Computed values

Formula & Space group & System & Functional & Remark & Surface energy [J/m²] \\
\hline
TiTa6Nb2 & P-3m1 & (10-10) surface, 8.0 Å film & rev-vdW-DF2 & doubtful: it includes the strain energy of another functional's geometry & 2.80 \\
(110) TiNbC$_{2}$ surface & P4/mmm, No. 123 & d$_{slab}$ = 6.6 Å & optB88-vdW & doubtful: it includes the strain energy of another functional's geometry & 1.72 \\
(11-20) Tl$_{2}$MnSnCl$_{6}$ surface & R-3, No. 148 & d$_{slab}$ = 11.1 Å & DFT-LDA & not the ground state; doubtful: it includes the strain energy of another functional's geometry & 0.21 \\
(001) TiVO$_{4}$ surface & Pmma, No. 51 & d$_{slab}$ = 9.4 Å & DFT-LDA & doubtful: it includes the strain energy of another functional's geometry & 1.77 \\
RhNi3 & Pm-3m & (111) surface, 6.2 Å film & DFT (PBEsol) & - & 2.21 \\
(010) Zr$_{5}$CN$_{4}$ surface & Immm, No. 71 & d$_{slab}$ = 6.9 Å & r2SCAN meta-GGA & - & 1.58 \\
CaMg2S3 & Immm & (010) surface, 13.5 Å film & r2SCAN meta-GGA & - & 0.44 \\
(10-10) Mg$_{3}$NiIn$_{3}$Ge$_{2}$ surface & P-62m, No. 189 & d$_{slab}$ = 18.8 Å & DFT-LDA & doubtful: it includes the strain energy of another functional's geometry & 0.74 \\